Relaxed structures from a DFT study of dicobalt hexacarbonyl tert-butylacetylene adsorbed on fluorinated bixbyite Y2O3(111), with 3.1 bridging F per nm²

They can include metastable forms and reference structures, such as a clean host or a free molecule. Learned potentials proposed many of the starting structures, and made any amorphous part.

A slab (C12Co2F12H10O72Y48), relaxed in r2SCAN+rVV10 with the first 43 atoms held:
156
Lattice="14.9658 0 0 -7.4829 12.9608 0 0 0 33" pbc="T T F"
F 4.047 0.017 5.001
F 12.923 3.493 5
F 5.474 9.456 5.006
F 0.049 6.609 5.212
F -1.782 9.61 5.212
F 1.732 9.696 5.212
O 3.622 6.319 5.573
O -3.82 6.661 5.574
O 0.197 12.935 5.573
O 10.936 0.109 5.799
O 9.258 3.16 5.781
O 2.113 3.43 5.799
O 5.593 3.358 5.781
O 7.597 6.435 5.781
O 9.4 9.412 5.8
Y -1.974 5.538 6.064
Y 3.67 8.479 6.064
Y -1.698 11.896 6.064
Y 3.773 2.04 6.223
Y 7.346 2.067 6.154
Y 11.31 2.242 6.223
Y 9.499 5.325 6.154
Y 5.602 5.561 6.154
Y 7.366 8.671 6.223
Y 0 8.637 6.348
Y 1.764 5.469 6.401
Y -3.626 8.694 6.401
Y 1.86 11.75 6.401
Y 0.272 2.369 6.498
Y -5.563 11.536 6.499
Y 5.291 12.004 6.497
O 1.866 0.789 6.745
O 13.347 1.215 6.743
O 7.237 10.947 6.746
O 5.519 0.789 7.097
O 11.52 4.381 7.097
O -0.263 4.499 7.071
O 5.409 7.783 7.095
O 3.713 10.479 7.072
O -3.451 10.934 7.072
O -1.658 7.551 7.281
O 1.77 7.746 7.28
O -0.112 10.617 7.281
O 7.61 2.292 8.321
O 5.698 5.221 8.296
O 9.16 5.38 8.302
O 7.764 8.577 8.444
O 11.035 1.942 8.476
O 3.648 2.421 8.459
O 2.027 5.149 8.616
O -4.038 8.614 8.607
O 2.011 12.155 8.637
O 0.237 2.141 8.719
O -5.748 11.67 8.71
O 5.501 12.103 8.724
Y 2.116 0.93 9.095
Y 13.086 1.353 9.101
Y 7.24 10.649 9.088
Y 5.646 1.335 9.203
Y 10.971 4.202 9.188
Y 5.82 7.394 9.174
Y 0.005 4.328 9.279
Y -3.744 10.79 9.294
Y 3.735 10.773 9.277
Y 7.473 4.299 9.367
Y 9.327 7.301 9.437
Y 9.159 1.219 9.544
Y 3.968 4.417 9.464
Y 1.868 7.29 9.513
Y -2.109 7.696 9.498
Y 0.234 10.942 9.518
O -0.238 6.479 9.887
O 1.973 9.514 9.884
O -1.753 9.914 9.875
O 4.03 0.012 9.989
O 12.932 3.472 10.002
O 5.491 9.442 9.96
O 11.316 6.21 10.147
O 7.247 0.066 10.209
O 3.918 6.686 10.164
O 7.384 6.337 10.346
O 5.755 3.234 10.37
O 9.278 3.384 10.416
O 1.615 1.087 11.319
O 7.627 10.982 11.302
O 13.125 0.91 11.402
O 0.24 4.118 11.514
O 9.458 7.873 11.513
O -4.043 10.656 11.509
O 3.814 11.085 11.476
O 3.405 4.26 11.555
O 9.638 0.914 11.715
O 1.608 7.459 11.835
O -1.845 7.809 11.831
O 0.182 10.632 11.818
Y -0.232 6.264 12.121
Y 2.177 9.646 12.139
Y -1.965 10.022 12.113
Y -1.673 3.186 12.16
Y 5.644 9.788 12.169
Y -3.878 12.895 12.193
Y 7.472 12.937 12.275
Y 3.62 6.412 12.394
Y -3.762 6.612 12.356
Y 7.602 6.588 12.487
Y 9.185 9.721 12.543
Y 0.08 12.869 12.459
Y 1.945 3.073 12.559
Y 9.22 3.065 12.593
Y 5.402 3.336 12.564
Y 3.88 12.915 12.588
O 7.281 2.198 12.719
O -2.114 5.178 12.792
O 9.365 5.307 12.752
O 5.678 5.527 12.822
O 4.008 8.537 12.794
O -1.95 12.152 12.794
O 3.761 1.953 13.044
O 7.303 8.67 13.045
F 5.824 11.739 13.334
F -0.048 2.04 13.391
O 11.348 2.49 13.441
F 2.094 11.69 13.44
F -5.707 11.991 13.391
F 1.844 5.206 13.535
F -3.935 8.684 13.541
H 9.539 4.758 14.543
C 11.194 1.81 14.589
O 11.905 0.78 14.695
O 7.78 0.314 14.981
C 8.594 1.113 15.225
O 5.921 3.414 15.181
C 9.561 4.083 15.396
H -2.267 4.298 15.515
Co 9.797 2.211 15.815
C 6.84 3.545 15.874
H -3.621 6.365 16.007
C 10.243 3.953 16.539
C -2.266 4.066 16.584
H 12.805 2.987 16.709
Co 8.264 3.827 16.864
H -1.402 4.551 17.044
C 10.509 1.255 17.13
C 11.335 6.1 17.068
C 11.41 4.576 17.248
C 7.959 5.443 17.473
H 10.431 6.511 17.517
H -2.771 6.573 17.548
O 7.716 6.489 17.874
O 10.991 0.633 17.957
C 8.184 2.866 18.35
C 11.417 4.233 18.737
H 11.457 3.155 18.895
H 10.52 4.617 19.225
H -2.677 4.679 19.221
O 8.137 2.237 19.305

A slab (C12Co2F12H10O72Y48), relaxed in r2SCAN+rVV10 with the first 43 atoms held:
156
Lattice="14.9658 0 0 -7.4829 12.9608 0 0 0 33" pbc="T T F"
F 4.047 0.017 5.001
F 12.923 3.493 5
F 5.474 9.456 5.006
F 0.049 6.609 5.212
F -1.782 9.61 5.212
F 1.732 9.696 5.212
O 3.622 6.319 5.573
O -3.82 6.661 5.574
O 0.197 12.935 5.573
O 10.936 0.109 5.799
O 9.258 3.16 5.781
O 2.113 3.43 5.799
O 5.593 3.358 5.781
O 7.597 6.435 5.781
O 9.4 9.412 5.8
Y -1.974 5.538 6.064
Y 3.67 8.479 6.064
Y -1.698 11.896 6.064
Y 3.773 2.04 6.223
Y 7.346 2.067 6.154
Y 11.31 2.242 6.223
Y 9.499 5.325 6.154
Y 5.602 5.561 6.154
Y 7.366 8.671 6.223
Y 0 8.637 6.348
Y 1.764 5.469 6.401
Y -3.626 8.694 6.401
Y 1.86 11.75 6.401
Y 0.272 2.369 6.498
Y -5.563 11.536 6.499
Y 5.291 12.004 6.497
O 1.866 0.789 6.745
O 13.347 1.215 6.743
O 7.237 10.947 6.746
O 5.519 0.789 7.097
O 11.52 4.381 7.097
O -0.263 4.499 7.071
O 5.409 7.783 7.095
O 3.713 10.479 7.072
O -3.451 10.934 7.072
O -1.658 7.551 7.281
O 1.77 7.746 7.28
O -0.112 10.617 7.281
O 7.61 2.292 8.315
O 5.711 5.231 8.295
O 9.166 5.398 8.308
O 11.037 1.939 8.473
O 3.649 2.424 8.451
O 7.77 8.572 8.459
O 2.034 5.156 8.606
O -4.046 8.612 8.617
O 2.004 12.149 8.635
O 0.243 2.14 8.717
O -5.751 11.674 8.711
O 5.502 12.1 8.722
Y 2.118 0.933 9.094
Y 13.088 1.35 9.095
Y 7.24 10.648 9.09
Y 5.647 1.332 9.192
Y 10.98 4.211 9.187
Y 5.837 7.398 9.186
Y 0.017 4.333 9.27
Y -3.743 10.792 9.292
Y 3.735 10.777 9.285
Y 7.483 4.313 9.355
Y 3.968 4.426 9.44
Y 9.157 1.21 9.526
Y 1.875 7.296 9.509
Y 9.334 7.297 9.488
Y -2.116 7.69 9.509
Y 0.223 10.935 9.526
O -0.23 6.485 9.878
O 1.971 9.518 9.887
O -1.764 9.911 9.885
O 4.034 0.022 9.989
O 12.947 3.477 9.974
O 5.491 9.446 9.971
O 7.237 0.064 10.214
O 11.315 6.205 10.167
O 3.925 6.687 10.158
O 5.759 3.238 10.338
O 9.28 3.371 10.387
O 7.388 6.328 10.394
O 1.627 1.093 11.324
O 7.62 10.979 11.311
O 13.133 0.902 11.388
O 0.273 4.121 11.496
O 3.408 4.253 11.527
O -4.064 10.686 11.492
O 3.809 11.095 11.489
O 9.481 7.85 11.584
O 9.607 0.893 11.698
O 1.622 7.459 11.832
O -1.836 7.804 11.834
O 0.168 10.629 11.825
Y -1.646 3.19 12.118
Y -0.222 6.27 12.108
Y 2.173 9.65 12.14
Y -2 10.015 12.134
Y 5.643 9.803 12.181
Y -3.875 12.903 12.192
Y 7.474 12.941 12.258
Y 3.628 6.415 12.387
Y -3.743 6.6 12.424
Y 9.235 3.082 12.535
Y 5.4 3.34 12.485
Y 0.085 12.867 12.457
Y 1.955 3.079 12.56
Y 7.621 6.558 12.571
Y 9.19 9.728 12.552
Y 3.845 12.942 12.611
O 7.28 2.228 12.737
O 9.389 5.244 12.748
O -2.071 5.167 12.755
O 5.667 5.498 12.843
O 4.012 8.54 12.801
O -1.952 12.158 12.821
O 3.78 1.968 13.058
O 7.303 8.673 13.054
O 11.398 2.424 13.291
F -0.056 2.035 13.388
F 2.067 11.68 13.441
F 5.804 11.798 13.369
F -5.709 12.001 13.397
F 1.888 5.2 13.539
F -3.83 8.838 13.497
C 11.331 2.066 14.601
O 11.439 0.837 14.804
O 8.091 0.573 14.967
O 11.143 6.16 14.999
O 7.787 5.604 15.2
C 11.101 5.031 15.266
C 8.341 1.584 15.474
C 8.136 4.58 15.606
Co 11.068 3.418 15.953
C 12.748 3.285 16.315
Co 8.641 3.067 16.356
O -1.084 3.236 16.498
H 2.806 12.789 16.745
C 10.25 2.486 17.443
H 12.468 0.861 17.545
C 10.085 3.812 17.54
C 7.374 2.922 17.556
H 8.818 0.055 17.71
C 9.908 0.007 17.75
C 10.49 1.294 18.333
O 6.526 2.84 18.32
H 9.974 4.601 18.267
H 2.701 12.122 18.385
C 12.007 1.119 18.499
H 12.473 2.029 18.881
H 12.202 0.311 19.208
H 8.783 1.728 19.62
C 9.86 1.573 19.705
H 10.301 2.458 20.166
H 10.024 0.721 20.369

A slab (C12Co2F12H10O72Y48), relaxed in r2SCAN+rVV10 with the first 43 atoms held:
156
Lattice="14.9658 0 0 -7.4829 12.9608 0 0 0 33" pbc="T T F"
F 4.047 0.017 5.001
F 12.923 3.493 5
F 5.474 9.456 5.006
F 0.049 6.609 5.212
F -1.782 9.61 5.212
F 1.732 9.696 5.212
O 3.622 6.319 5.573
O -3.82 6.661 5.574
O 0.197 12.935 5.573
O 10.936 0.109 5.799
O 9.258 3.16 5.781
O 2.113 3.43 5.799
O 5.593 3.358 5.781
O 7.597 6.435 5.781
O 9.4 9.412 5.8
Y -1.974 5.538 6.064
Y 3.67 8.479 6.064
Y -1.698 11.896 6.064
Y 3.773 2.04 6.223
Y 7.346 2.067 6.154
Y 11.31 2.242 6.223
Y 9.499 5.325 6.154
Y 5.602 5.561 6.154
Y 7.366 8.671 6.223
Y 0 8.637 6.348
Y 1.764 5.469 6.401
Y -3.626 8.694 6.401
Y 1.86 11.75 6.401
Y 0.272 2.369 6.498
Y -5.563 11.536 6.499
Y 5.291 12.004 6.497
O 1.866 0.789 6.745
O 13.347 1.215 6.743
O 7.237 10.947 6.746
O 5.519 0.789 7.097
O 11.52 4.381 7.097
O -0.263 4.499 7.071
O 5.409 7.783 7.095
O 3.713 10.479 7.072
O -3.451 10.934 7.072
O -1.658 7.551 7.281
O 1.77 7.746 7.28
O -0.112 10.617 7.281
O 7.594 2.327 8.313
O 5.71 5.234 8.307
O 9.18 5.427 8.329
O 11.02 1.955 8.475
O 3.653 2.427 8.464
O 7.781 8.573 8.486
O 2.054 5.149 8.605
O -4.041 8.594 8.633
O 1.987 12.164 8.612
O 0.249 2.132 8.707
O -5.752 11.67 8.707
O 5.496 12.102 8.707
Y 2.117 0.928 9.089
Y 13.097 1.36 9.086
Y 7.239 10.656 9.093
Y 5.626 1.342 9.195
Y 10.991 4.215 9.203
Y 5.836 7.412 9.183
Y 0.017 4.315 9.28
Y -3.748 10.78 9.29
Y 3.722 10.805 9.276
Y 7.477 4.325 9.373
Y 9.135 1.22 9.47
Y 3.976 4.427 9.48
Y 1.886 7.29 9.496
Y -2.076 7.681 9.498
Y 0.217 10.933 9.508
Y 9.353 7.294 9.556
O -0.203 6.468 9.869
O 1.966 9.524 9.867
O -1.76 9.901 9.879
O 4.029 0.003 9.983
O 12.941 3.475 9.971
O 5.465 9.471 9.957
O 7.199 0.051 10.171
O 11.34 6.219 10.216
O 3.936 6.687 10.166
O 5.783 3.228 10.391
O 7.396 6.344 10.397
O 9.272 3.445 10.464
O 13.194 0.85 11.309
O 1.633 1.077 11.316
O 7.619 10.976 11.323
O 0.291 4.074 11.469
O -4.109 10.632 11.478
O 3.745 11.154 11.478
O 9.524 0.835 11.582
O 3.409 4.26 11.57
O 1.646 7.479 11.805
O 9.481 7.711 11.758
O -1.725 7.807 11.831
O 0.186 10.632 11.829
Y -0.125 6.19 12.12
Y 2.164 9.653 12.108
Y 5.584 9.9 12.147
Y -1.991 10.019 12.129
Y -1.744 3.142 12.168
Y -3.897 12.877 12.181
Y 7.483 12.94 12.251
Y 3.617 6.434 12.393
Y 0.06 12.857 12.401
Y 11.325 0.128 12.545
Y 1.941 3.056 12.541
Y -3.513 6.715 12.463
Y 9.321 2.877 12.567
Y 5.416 3.304 12.565
Y 7.462 6.649 12.56
Y 9.188 9.697 12.623
O -1.995 5.185 12.778
O 5.633 5.508 12.781
O 4.009 8.575 12.77
O -1.973 12.131 12.805
O 7.293 2.109 12.871
O 3.774 1.93 13.017
O 11.376 2.287 12.994
O 7.205 8.72 12.96
O 9.064 5.105 13.33
F -0.063 2.014 13.393
F 5.727 11.902 13.395
F -5.707 11.973 13.405
F 1.768 5.246 13.494
F -3.636 8.891 13.453
F 2.027 11.954 13.534
C 9.386 5.814 14.428
O 10.588 6.127 14.544
O 9.414 2.575 15.212
O 5.29 3.696 15.209
O 9.06 9.073 15.236
C 6.338 6.782 15.367
O 5.221 7.048 15.4
C 8.663 8.015 15.507
Co 8.049 6.431 15.726
C 8.763 3.245 15.893
C 6.181 3.964 15.896
H 11.326 4.84 16.418
Co 7.656 4.246 16.799
H -3.929 7.348 16.791
C 8.877 5.736 17.351
C 11.18 4.723 17.491
C 7.601 6.076 17.564
H 10.81 3.715 17.689
C 10.813 7.173 17.844
H 12.15 4.827 17.984
C 10.212 5.772 18.038
H 10.125 7.946 18.193
C 7.371 3.371 18.299
H 6.937 6.491 18.304
H -3.227 7.254 18.418
O 7.162 2.787 19.261
C 9.98 5.52 19.535
H 9.529 4.54 19.702
H 9.324 6.279 19.963
H 10.934 5.548 20.067

A slab (C12Co2F12H10O72Y48), relaxed in r2SCAN+rVV10 with the first 43 atoms held:
156
Lattice="14.9658 0 0 -7.4829 12.9608 0 0 0 33" pbc="T T F"
F 4.047 0.017 5.001
F 12.923 3.493 5
F 5.474 9.456 5.006
F 0.049 6.609 5.212
F -1.782 9.61 5.212
F 1.732 9.696 5.212
O 3.622 6.319 5.573
O -3.82 6.661 5.574
O 0.197 12.935 5.573
O 10.936 0.109 5.799
O 9.258 3.16 5.781
O 2.113 3.43 5.799
O 5.593 3.358 5.781
O 7.597 6.435 5.781
O 9.4 9.412 5.8
Y -1.974 5.538 6.064
Y 3.67 8.479 6.064
Y -1.698 11.896 6.064
Y 3.773 2.04 6.223
Y 7.346 2.067 6.154
Y 11.31 2.242 6.223
Y 9.499 5.325 6.154
Y 5.602 5.561 6.154
Y 7.366 8.671 6.223
Y 0 8.637 6.348
Y 1.764 5.469 6.401
Y -3.626 8.694 6.401
Y 1.86 11.75 6.401
Y 0.272 2.369 6.498
Y -5.563 11.536 6.499
Y 5.291 12.004 6.497
O 1.866 0.789 6.745
O 13.347 1.215 6.743
O 7.237 10.947 6.746
O 5.519 0.789 7.097
O 11.52 4.381 7.097
O -0.263 4.499 7.071
O 5.409 7.783 7.095
O 3.713 10.479 7.072
O -3.451 10.934 7.072
O -1.658 7.551 7.281
O 1.77 7.746 7.28
O -0.112 10.617 7.281
O 7.622 2.288 8.314
O 5.721 5.23 8.291
O 9.168 5.393 8.301
O 3.659 2.421 8.448
O 11.04 1.943 8.475
O 7.757 8.579 8.453
O 2.034 5.152 8.609
O -4.052 8.621 8.605
O 2.005 12.144 8.642
O 0.249 2.142 8.72
O -5.755 11.675 8.709
O 5.493 12.098 8.726
Y 2.123 0.932 9.092
Y 13.091 1.351 9.096
Y 7.234 10.651 9.088
Y 5.652 1.33 9.188
Y 10.992 4.218 9.196
Y 5.825 7.4 9.181
Y 0.022 4.333 9.286
Y 7.494 4.309 9.348
Y -3.744 10.797 9.283
Y 3.727 10.775 9.295
Y 3.979 4.421 9.427
Y 9.172 1.219 9.523
Y 1.869 7.274 9.524
Y 9.327 7.304 9.457
Y -2.13 7.694 9.501
Y 0.224 10.919 9.523
O -0.249 6.49 9.884
O 1.968 9.494 9.902
O -1.768 9.911 9.88
O 4.045 0.021 9.979
O -1.999 3.465 9.964
O 5.478 9.449 9.977
O 11.282 6.228 10.139
O 7.247 0.055 10.205
O 3.926 6.681 10.158
O 5.79 3.226 10.345
O 9.287 3.396 10.417
O 7.386 6.327 10.369
O 1.641 1.075 11.311
O 7.607 10.979 11.303
O 13.115 0.907 11.403
O 0.289 4.165 11.549
O 3.445 4.231 11.496
O -4.078 10.696 11.472
O 3.762 11.086 11.521
O 9.446 7.855 11.558
O 9.627 0.919 11.684
O -1.88 7.82 11.838
O 0.165 10.606 11.821
O 1.607 7.403 11.872
Y -1.636 3.181 12.124
Y -0.305 6.289 12.124
Y 2.151 9.609 12.148
Y -2.023 10.023 12.133
Y 5.624 9.803 12.187
Y -3.88 12.901 12.181
Y 7.477 12.941 12.254
Y 3.651 6.38 12.407
Y -3.796 6.616 12.405
Y 0.082 12.861 12.411
Y 5.431 3.32 12.492
Y 7.614 6.575 12.521
Y 9.17 9.744 12.533
Y 2 3.086 12.569
Y 9.252 3.066 12.582
O -2.204 5.153 12.558
Y 3.827 12.946 12.627
O 7.305 2.168 12.791
O 4.005 8.524 12.802
O -1.948 12.158 12.812
O 9.343 5.263 12.88
O 5.703 5.48 12.862
O 3.812 1.953 13.043
O 7.289 8.676 13.055
F 0.008 2.024 13.334
O 11.433 2.445 13.39
F 5.801 11.79 13.355
F -5.714 11.996 13.386
F -3.864 8.909 13.471
F 1.97 11.793 13.478
F 2.242 5.06 13.681
C 11.879 1.993 14.593
O 11.624 0.783 14.806
O -0.44 5.293 14.809
O -3.457 6.609 14.96
C -1.146 4.419 15.104
O 8.989 2.934 15.178
C 11.305 5.748 15.709
Co 12.859 3.134 15.839
C 9.733 3.505 15.861
C -0.886 1.924 16.001
O -0.061 1.131 16.087
Co 10.944 4.392 16.735
H 10.315 0.712 16.882
H 12.703 0.182 17.494
C 11.929 2.846 17.533
C -2.273 3.945 17.574
C 10.189 1.066 17.905
H 9.356 1.77 17.936
C 10.119 5.123 18.108
H -1.673 4.541 18.243
C 11.473 1.717 18.416
H 9.933 0.212 18.537
C 12.582 0.656 18.468
H 13.537 1.093 18.768
O 9.562 5.632 18.969
H 4.831 12.848 19.195
C 11.244 2.278 19.828
H 10.465 3.042 19.825
H 12.159 2.718 20.228
H 10.926 1.474 20.496
